rhombohedral MgTi2C in #166, (11-20)-oriented surface, film thickness 9.2 Å by PET-MAD-S 1.6 (machine-learned potential) => surface energy per unit area 2.3 J/m^2
tetragonal ordered K0.5Na0.5MgP in #99, neutral phosphorus monovacancy (V_P) (site 1 of 2), periodic cell with 24 atoms by HLE17 => calculated occupied-unoccupied gap 0.000 eV
monoclinic ordered Sn0.125Ge0.5625Si0.3125 in #8 by DFT-LDA => near-Fermi-level density of states (DOS, window half-width ≈ 0.4 eV) 0.080 states/eV per atom
cubic V7Co in #229 by DFT-LDA => near-Fermi-level density of states (DOS, window half-width ≈ 0.4 eV) 1.341 states/eV per atom
orthorhombic ordered SnS1.5Te0.5 in #26, 2D slab, 1L by DFT (r2SCAN) => calculated energy gap 0.2 eV
orthorhombic Ba2Se3 in #36, (010)-oriented surface, film thickness 4.4 Å by hybrid DFT (HSE06) => ionization potential 5.3 eV
NaBTiO4 in I-4, (100) surface, 4.9 Å film by DFT (PBEsol) => calculated energy gap 3.8 eV
tetragonal ordered TiPtGe0.25Si0.75 in #121 by LDA+SOC => calculated largest energy gap near the Fermi level 0.726 eV, calculated occupied-unoccupied gap 0.726 eV
hexagonal Y3RhIn2Al3 in #189, (10-10)-oriented surface, film thickness 18.5 Å by r2SCAN+SOC (remark: doubtful) => near-Fermi-level density of states (DOS, window half-width ≈ 0.2 eV) 0.589 states/eV per atom
hcp barium metal in #194, (10-10)-oriented surface, film thickness 7.5 Å by TM => near-Fermi-level density of states (DOS, window half-width ≈ 0.2 eV) 2.470 states/eV per atom
GaAl3BAs5 in Imm2, (100) surface, 7.7 Å film by rMS-RPBEl => ionization potential 5.0 eV
tetragonal CrCoPt2 in #139, (100)-oriented surface, film thickness 3.7 Å by PBEsol+SOC (remark: not the ground state; doubtful: it includes the strain energy of another functional's geometry) => surface energy per unit area 2.6 J/m^2
NiAs-type titanium monoselenide, (11-20)-oriented surface, film thickness 5.0 Å by r2SCAN+SOC (remark: doubtful: it includes the strain energy of another functional's geometry) => surface energy per unit area 0.9 J/m^2
tetragonal Ba3LaO4 in #139, (100)-oriented surface, film thickness 5.4 Å by DFT (PBEsol) => workfunction 2.4 eV
tetragonal Sr2Rh3PdGe4 in #115, neutral germanium monovacancy (V_Ge) (site 2 of 3), periodic cell with 30 atoms by DFT (r2SCAN) => near-Fermi-level density of states (DOS, window half-width ≈ 0.4 eV) 0.591 states/eV per atom
monoclinic Y2PdGa2 in #12, (010)-oriented surface, film thickness 6.4 Å by BEEF-vdW (remark: doubtful: it includes the strain energy of another functional's geometry) => surface energy per unit area 1.3 J/m^2
monoclinic CsLiTeBr2Cl4 in #5 by BLYP+D3(BJ) => formation energy from the elements -1.5 eV/atom
trigonal InGeTe3 in #162 by rev-vdW-DF2 => atomic volume 32 A^3/atom
trigonal SnBiSe in #156 by r2SCAN+rVV10 => formation energy from the elements -0.3 eV/atom
hexagonal Zr4ZnN3 in #194 by DFT (r2SCAN) => lattice parameter a 3.259 Å, lattice constant c 24.58 Å
orthorhombic La2AlSi in #38, (010)-oriented surface, film thickness 11.2 Å by DFT-LDA => near-Fermi-level density of states (DOS, window half-width ≈ 0.2 eV) 1.016 states/eV per atom
monoclinic AgInSn in #10, neutral indium monovacancy (V_In), periodic cell with 24 atoms by DFT (PBEsol) => near-Fermi-level density of states (DOS, window half-width ≈ 0.4 eV) 0.395 states/eV per atom
hexagonal CaNbB4 in #191, (11-20)-oriented surface, film thickness 9.3 Å by DFT (r2SCAN) => near-Fermi-level density of states (DOS, window half-width ≈ 0.2 eV) 0.345 states/eV per atom
tetragonal Ca2Pt4GaSi3 in #115 by DFT (r2SCAN) => lattice parameter a 4.176 Å, lattice constant c 10.12 Å
monoclinic bismuth niobate in #15, (010)-oriented surface, film thickness 11.2 Å by DFT (PBEsol) => ionization potential 7.3 eV
trigonal Cd3Zn3S2Se4 in #156, neutral cadmium-on-zinc antisite defect (Cd_Zn) (next to 3 S and 1 Se), periodic cell with 48 atoms by hybrid DFT (HSE06) => calculated largest energy gap near the Fermi level 1.799 eV, calculated occupied-unoccupied gap 1.799 eV
monoclinic Co2Pt2Ni3 in #12, (100)-oriented surface, film thickness 8.0 Å by hybrid DFT (HSE06) (remark: doubtful: it includes the strain energy of another functional's geometry) => surface energy per unit area 1.8 J/m^2
monoclinic MgZnBi in #12, 2D slab, number of layers: 2 by vdW-DF3-opt2 => near-Fermi-level density of states (DOS, window half-width ≈ 0.2 eV) 0.251 states/eV per atom
orthorhombic Hg3SeTe2 in #44, (010)-oriented surface, film thickness 13.6 Å by hybrid DFT (HSE06) => calculated smallest direct gap 0.760 eV
ferroelectric LN, substitutional rhenium on the lithium site (Re_Li), 1 out of 14 by HSE12s => calculated largest energy gap near the Fermi level 2.537 eV, calculated occupied-unoccupied gap 2.208 eV; vs measured: undoped LiNbO3 (R3c): optical gap 3.78 eV
hexagonal HfV6P4 in #187, neutral vanadium monovacancy (v_V) (11-fold site), periodic cell with 33 atoms by optB88-vdW (remark: doubtful: the average over energy may be far from the value at the Fermi level itself, and can even change the other way) => near-Fermi-level density of states (DOS, window half-width ≈ 0.4 eV) 0.877 states/eV per atom
Nb5Pd4As4, thin film exposing the (110) face, ca. 7 Å thick, outermost palladium exchanged for nickel by DFT (r2SCAN) => workfunction 4.2 eV